First-principles data

According to PBE0-D3(BJ)//ωB97X-D3(BJ), the gas-phase dissociative ionization e⁻ + Ni(CO)2(thf) → Ni(CO)2 + THF⁺ + 2 e⁻ (thf: tetrahydrofuran) (remark: not checked against measurements) has a thermodynamic threshold energy at 0 K of 9.79 eV.
At the r2SCAN-D4//ωB97X-D3(BJ) level, the gas-phase dissociative electron attachment e⁻ + MoCpCl(CO) → MoCp(CO)⁻ + Cl (remark: not checked against measurements; a ground state's spin is unsure) shows a thermodynamic threshold energy at 0 K of 3.73 eV.
According to B2GP-PLYP-D3(BJ)//ωB97X-D3(BJ), the gas-phase dissociative ionization e⁻ + HfCp2(NH2) → HfCp(NH2) + Cp⁺ + 2 e⁻ (remark: not checked against measurements) has a thermodynamic threshold energy at 0 K of 13.04 eV.
At the CCSD(T)//ωB97X-D3(BJ) level, MoF<sub>3</sub>Cl<sub>2</sub>⁺ formation from gas-phase MoF<sub>4</sub>Cl<sub>2</sub> (e⁻ + MoF<sub>4</sub>Cl<sub>2</sub> → MoF<sub>3</sub>Cl<sub>2</sub>⁺ + F + 2e⁻) (remark: not checked against measurements; some of this molecule's thresholds have a large triples correction) shows a thermodynamic threshold energy at 0 K of 12.77 eV.